First-principles data

- polar orthorhombic ZrO₂ (space group 29) with cation-site Ca at 3.12% and compensating O vacancies on 1.56% of the O sublattice, clamped to the polar phase's (001) plane at -1% biaxial strain, in its own lowest orientation, one quasi-random Zr31CaO63 cell: DFT (r2SCAN) (remark: not checked against measurements) total energy difference with respect to the Pca2_1 ferroelectric film 0.0 meV per formula unit
- P21/c monoclinic phase of Hf₀.₅Zr₀.₅O₂ with La dopants at 6.25% of cation sites and charge-neutralizing O vacancies at 1.56% of sites, clamped to the polar phase's (001) plane at 0% biaxial strain, in its own lowest orientation, one quasi-random Hf15Zr15La2O63 cell: DFT (LDA) (remark: not checked against measurements) total energy difference with respect to the Pca2_1 ferroelectric film -12.6 meV per formula unit
- antipolar o-phase of Hf₀.₅Zr₀.₅O₂ with space group P 2_1/b 2_1/c 2_1/a (Pbca), clamped to the polar phase's (111) plane at 0% biaxial strain, in its own lowest orientation, one quasi-random Hf16Zr16O64 cell: DFT (PBEsol) (remark: not checked against measurements) total energy difference with respect to the Pca2_1 ferroelectric film -13.4 meV per formula unit
- Si-doped tetragonal HfO₂ (P42/nmc) with 6.25% of the cation sites substituted, clamped to the polar phase's (001) plane at -3% biaxial strain, in its own lowest orientation, one quasi-random Hf30Si2O64 cell: r2SCAN+rVV10 (remark: this method missed its lab check; the tetragonal cell is distorted, and is tetragonal only on average) total energy difference with respect to the Pca2_1 ferroelectric film -41.5 meV per formula unit
- Gd-doped antipolar orthorhombic Pbca Hf₀.₅Zr₀.₅O₂ with 6.25% Gd on the cation sites and 1.56% charge-compensating O vacancies on the O sites, clamped to the polar phase's (001) plane at -2% biaxial strain, in its own lowest orientation, one quasi-random Hf15Zr15Gd2O63 cell: r2SCAN+rVV10 (remark: not checked against measurements) total energy difference with respect to the Pca2_1 ferroelectric film -42.4 meV per formula unit
- P42/nmc HfO₂ containing 3.12% uncompensated V_O per O site, clamped to the polar phase's (001) plane at 0% biaxial strain, in its own lowest orientation, Hf32O62 cell: DFT (PBEsol) (remark: the same calculation in r2SCAN+rVV10 missed its lab check; the tetragonal cell has distorted in this method) total energy difference with respect to the Pca2_1 ferroelectric film 62.2 meV per formula unit
- Y-doped antipolar orthorhombic Pbca Hf₀.₅Zr₀.₅O₂ with 6.25% Y on the cation sites and 1.56% charge-compensating O vacancies on the O sites, clamped to the polar phase's (111) plane at +1% biaxial strain, in its own lowest orientation, one quasi-random Hf15Zr15Y2O63 cell: DFT (PBEsol) (remark: not checked against measurements) total energy difference with respect to the Pca2_1 ferroelectric film -8.9 meV per formula unit
- P21/c monoclinic phase of HfO₂ with Ba dopants at 3.12% of cation sites and charge-neutralizing O vacancies at 1.56% of sites, clamped to the polar phase's (001) plane at -1% biaxial strain, in its own lowest orientation, one quasi-random Hf31BaO63 cell: r2SCAN+rVV10 (remark: not checked against measurements) total energy difference with respect to the Pca2_1 ferroelectric film -21.8 meV per formula unit